Ag2Cu7 (110) surface (I4/mmm), 7.7 Å slab
functional: r²SCAN
mean distance to the nearest neighbour: 2.470 Å
distance between the film's outermost nuclei: 6.202 Å
shortest distance between two atoms: 2.396 Å

ZnO2 (Pa-3), (001) surface, 9.8 Å film
functional: r²SCAN
surface energy: 0.80 J/m²

Ta2W2S7Te (P1), neutral Ta vacancy (6-fold site), 24-atom cell, from the pure elements
functional: r²SCAN+D3(BJ)
defect formation energy: 6.47 eV

CaLa2ZrO6 (11-20) surface (R-3), 6.0 Å slab
functional: r²SCAN
ionization potential: 5.42 eV